DFT results

interstitial oxygen close to the interface of a-HfO2 on 1L WS2 (3.7 Å into the amorphous HfO2 from interface 2, bonded to 2 Hf at charge 0, bonded to 4 Hf at charge -2) was studied in HISS (remark: one site in one model; includes a wider rearrangement of the stack; the defect moves or rebonds away from this site; its depth differs with its charge; the same calculation in HSE06 missed its lab check), where its effective U for charge state -1 equals -1.42 eV.